optB88-vdW on rev-vdW-DF2 geometries predicts that an ordered monolayer of the phosphonic acid C2H7O3P (R-PO(OH)2 → RPO3H* + H*, R = ethyl, H* on a surface anion) on bare SnO2(110) in the rutile structure (remark: not checked against measurements; sensitive to the slab's thickness; a small difference, which magnifies errors; at one density or more, not every molecule is bonded to the surface; at one density or more, a proton has passed between the heads, so the equation gives their average form) has a reaction energy per added molecule (on going from 3.11 to 4.66 per nm², negative if favourable) of -1.4 eV.

DD-r2SCAN gives fluorine replacing oxygen adjacent to scandium replacing hafnium (F_O–Sc_Hf) in m-hafnium(IV) oxide (most favourable atomic arrangement for each defect charge) (remark: not checked against measurements) a transition level above valence band (0/-1) of 6.23 eV, a pressure coefficient of the transition level's height above the valence band (0/-1) of 24 meV/GPa and a pressure coefficient of the transition level's depth below the conduction band (0/-1) of -16 meV/GPa.

RPBE//rev-vdW-DF2 gives the reaction Ni(EtCp)2(g) + 2 CH3OH(g) → Ni(s) + 2 HCHO(g) + 7 C2H2(g) + 4 H2(g) (remark: this method missed its lab check, putting depositions too far uphill) an electronic reaction energy of 16.91 eV, a reaction free energy with each gas at 1 bar (200 °C) of 8.19 eV, a reaction free energy with each gas at 1 bar (300 °C) of 6.71 eV and a reaction free energy with each gas at 1 bar (400 °C) of 5.22 eV.

r2SCAN+rVV10 predicts that the band of the C-H stretch of CH3 bonded to two Mo and Pt (the highest in wavenumber of 3 such; one mode per cell) at the reacting site after the step Pt(MeCp)Me3 → Pt(MeCp)Me2* + Me* on adsorbate-free Mo(110) (1.1 nm² per periodic cell) (remark: not checked against measurements; other bonds also changed, which the equation doesn't show; the product may have lower forms) has an infrared intensity (per cell, field normal to the surface) of 1.1 km/mol.

r2SCAN+rVV10//rev-vdW-DF2 gives the surface reaction CH2CHCHC_ads → CHCHCHC_ads + H_ads on single-crystal Ir(100) (remark: not checked against measurements) a reaction energy (each species adsorbed separately) of -0.54 eV.

RPBE//rev-vdW-DF2 gives the reaction Cu(P(CH3)3)(Cp)* → Cu(P(CH3)3)* + (Cp)* on Cu(111) (remark: no saddle, as the path falls straight to the products) an energy of the proposed path's top relative to the gas-phase reactant of 0.19 eV.

DD-r2SCAN gives germanium at a substitutional site adjacent to iron in an interstitial position (Ge_Si–Fe_i) in diamond cubic elemental silicon [Fd-3m, No. 227] (spin-polarized, total moment 3 μB at charge state +1 and 2 μB at charge state 0) (remark: the pair isn't bound at some charges; such values missed their lab check) an emission width at 0 K (electron capture at charge +1) of 0.12 eV and an emission width at 0 K (hole capture at charge 0) of 0.12 eV.

rev-vdW-DF2//r2SCAN+rVV10 predicts that the reaction O-WCl5* + H2O → O-WCl4(OH)* + HCl (co-reactant's ligand exchange; following O-H* + WCl6 → O-WCl5* + HCl; the grafted W is bonded to one O of the surface) on α-cristobalite SiO2(101) with 4.9 single silanols per nm² (1.63 nm² cell) (remark: not checked against measurements) has an adsorption energy before reaction (negative if bound) of -0.72 eV, a reaction energy (from the separated reactants to the separated products) of -0.14 eV, a reaction energy (from the separated reactants to the separated products, at the best site found) of -0.21 eV, a reaction energy (from the separated reactants to the adsorbed products, before desorption) of -0.48 eV and a desorption energy of the gaseous product of 0.34 eV.